Simulation summary

## full-Heusler AlFe$_{2}$Ta [Fm$\bar{3}$m, #225]
r²SCAN results
remark: without LO-TO splitting
highest-frequency Γ mode without LO–TO splitting: 349 1/cm

## SnGeO$_{2}$ [P4mm, #99], -4.5% isotropic strain within the (001) plane
r²SCAN+rVV10 results
remark: without LO-TO splitting
highest-frequency Γ mode without LO–TO splitting: 586 1/cm

## Mg$_{4}$CdO$_{5}$ [I$\bar{4}$m2, #119]
PBEsol results
remark: without LO-TO splitting
highest-frequency Γ mode without LO–TO splitting: 634 1/cm

## Y$_{2}$SSe$_{2}$ [R$\bar{3}$m, #166], in the unit cell of Bi$_{2}$SSe$_{2}$
LDA results
remark: without LO-TO splitting
highest-frequency Γ mode without LO–TO splitting: 256 1/cm

## Li$_{4}$Sr$_{3}$BaSb$_{4}$ [C2/m, #12]
PET-OMat-S (machine-learned potential) results
remark: without LO-TO splitting
highest-frequency Γ mode without LO–TO splitting: 369 1/cm

## CuV [P4/mmm, #123]
HSE06 results
remark: without LO-TO splitting
highest-frequency Γ mode without LO–TO splitting: 280 1/cm

## Al$_{2}$SrS$_{4}$ [I422, #97]
r²SCAN results
remark: without LO-TO splitting
highest-frequency Γ mode without LO–TO splitting: 518 1/cm

## Y2AlInO6 [Cm], -1% biaxial strain in the (100) plane
PET-MAD-S 1.6 (machine-learned potential) results
remark: without LO-TO splitting
highest-frequency Γ mode without LO–TO splitting: 752 1/cm

## PbLu$_{2}$I$_{2}$ [R$\bar{3}$m, #166], -1.5% isotropic strain within the (0001) plane
r²SCAN+D3(BJ) results
remark: without LO-TO splitting
highest-frequency Γ mode without LO–TO splitting: 146 1/cm

## Pd$_{3}$PtSr$_{2}$ [R$\bar{3}$m, #166], +1.6% isotropic strain within the (10$\bar{1}$0) plane
PBEsol results
remark: without LO-TO splitting
highest-frequency Γ mode without LO–TO splitting: 216 1/cm

## AlZr$_{2}$Sc [I$\bar{4}$m2, #119]
PBEsol results
remark: without LO-TO splitting
highest-frequency Γ mode without LO–TO splitting: 261 1/cm

## Rb3K3TeS2Se3 [R3], +0.75% uniaxial strain along [1-100]
PBEsol results
remark: without LO-TO splitting
highest-frequency Γ mode without LO–TO splitting: 357 1/cm

## AuLi$_{3}$Se$_{2}$ [R$\bar{3}$c, #167]
r²SCAN results
remark: without LO-TO splitting
highest-frequency Γ mode without LO–TO splitting: 315 1/cm

## NiMo$_{2}$W [I4/mmm, #139]
PET-OMat-S (machine-learned potential) results
remark: without LO-TO splitting
highest-frequency Γ mode without LO–TO splitting: 223 1/cm

## LaPdMnGe2 [I-4m2]
r²SCAN results
remark: without LO-TO splitting
highest-frequency Γ mode without LO–TO splitting: 224 1/cm

## CdPt$_{2}$Ru [P4/mmm, #123]
PET-OMAD-S (machine-learned potential) results
remark: without LO-TO splitting
highest-frequency Γ mode without LO–TO splitting: 212 1/cm

## Sn$_{2}$InNi$_{3}$ [P6/mmm, #191], -3% isotropic strain within the (0001) plane
r²SCAN results
remark: without LO-TO splitting
highest-frequency Γ mode without LO–TO splitting: 284 1/cm

## Zr$_{3}$WSi$_{3}$Ge [Pm, #6]
PET-OMat-S (machine-learned potential) results
remark: without LO-TO splitting
highest-frequency Γ mode without LO–TO splitting: 397 1/cm

## L12 Ni3Pd [Pm-3m]
LDA results
remark: without LO-TO splitting
highest-frequency Γ mode without LO–TO splitting: 288 1/cm

## Ag3Ga [P-6m2]
r²SCAN results
remark: without LO-TO splitting
highest-frequency Γ mode without LO–TO splitting: 182 1/cm

## TiHfC [Fmmm, #69]
PBEsol results
remark: without LO-TO splitting
highest-frequency Γ mode without LO–TO splitting: 534 1/cm

## Cu2CdTiS4 [I-42m], -1.5% uniaxial strain along [100]
PBEsol results
remark: without LO-TO splitting
highest-frequency Γ mode without LO–TO splitting: 414 1/cm

## A15 W
PET-OMAD-S (machine-learned potential) results
remark: without LO-TO splitting
highest-frequency Γ mode without LO–TO splitting: 238 1/cm

## In$_{2}$ScGaN$_{4}$ [Cm, #8]
PBEsol results
remark: without LO-TO splitting
highest-frequency Γ mode without LO–TO splitting: 597 1/cm

## NiAl4Ga [P4/mmm]
LDA results
remark: without LO-TO splitting
highest-frequency Γ mode without LO–TO splitting: 352 1/cm

## SrHgO2 [P63/mmc]
r²SCAN results
remark: without LO-TO splitting
highest-frequency Γ mode without LO–TO splitting: 723 1/cm

## Nb$_{3}$Ta$_{2}$TiN$_{6}$ [P3m1, #156]
PET-OMat-S (machine-learned potential) results
remark: without LO-TO splitting
highest-frequency Γ mode without LO–TO splitting: 642 1/cm

## pyrite-type SiN$_{2}$
r²SCAN results
remark: without LO-TO splitting
highest-frequency Γ mode without LO–TO splitting: 1019 1/cm

## AuPd$_{4}$ [Immm, #71], +1% isotropic strain within the (010) plane
PBEsol results
remark: without LO-TO splitting
highest-frequency Γ mode without LO–TO splitting: 209 1/cm

## Zr4FePd [P4/mmm]
SevenNet-l3i5 (machine-learned potential) results
remark: without LO-TO splitting
highest-frequency Γ mode without LO–TO splitting: 201 1/cm

## ScY$_{3}$Mg$_{2}$ [P4/mmm, #123], under uniaxial strain of -3% in the [100] direction
PET-OMAD-S (machine-learned potential) results
remark: without LO-TO splitting
highest-frequency Γ mode without LO–TO splitting: 222 1/cm

## D022 InPd$_{3}$, under uniaxial strain of +2.25% in the [110] direction
PBEsol results
remark: without LO-TO splitting
highest-frequency Γ mode without LO–TO splitting: 205 1/cm